- hexagonal Ru2B3(10-12) surface in P63/mmc: r²SCAN surface energy per unit area 2.90 J/m²
- Zn2Al2O5 in I212121: r²SCAN total magnetic moment per atom 0.00 μB per atom
- tetragonal SrO2 in I4/mmm: r²SCAN bulk modulus K 87 GPa
- monoclinic Mo2CoNiPt3 in C2/m, spin polarization neglected: r²SCAN enthalpy of formation -0.16 eV atom⁻¹
- orthorhombic Ba2Ge2Bi in Pmc21: r²SCAN calculated density 5.68 g/cc, energy relative to competing phases 8 meV per atom, cohesive energy per atom 3.63 eV atom⁻¹
- tetragonal CuSi2 in I-4m2: r²SCAN total magnetic moment per atom 0.00 μB per atom
- alpha-PbO2-type ZnF2: r²SCAN+rVV10 calculated density 5.10 g/cc, energy relative to competing phases -2559 meV per atom, cohesive energy per atom 3.74 eV atom⁻¹; vs expt.: ZnF2 (P42/mnm): cohesive energy = 3.63 eV per atom (heats of formation); ZnF2 (tetragonal, P42/mnm): density = 4.84 g/cm³
- monoclinic Ca3MoO5 in P21/c: r²SCAN calculated density 4.21 g/cc, energy relative to competing phases 89 meV per atom, cohesive energy per atom 5.71 eV atom⁻¹
- In3WO6 in P2/c: r²SCAN calculated density 8.05 g/cc, energy relative to competing phases 224 meV per atom, cohesive energy per atom 4.87 eV atom⁻¹, Fermi-level density of states 0.17 per eV per atom
- orthorhombic Mo3Bi in Pmma: r²SCAN+rVV10 total magnetic moment per atom 0.00 μB per atom
- tetragonal SrTiCu in P4/nmm: r²SCAN total magnetic moment per atom 0.00 μB per atom
- monoclinic Cu3GaO6 in P2/m: r²SCAN largest atomic magnetic moment 0.71 Bohr magnetons, saturation magnetisation μ_0M_s 0.16 T, abs((N_↑ − N_↓)/(N_↑ + N_↓)) at E_F 66 %, energy of the lowest non-ferromagnetic order relative to the ferromagnetic state 7 meV per magnetic atom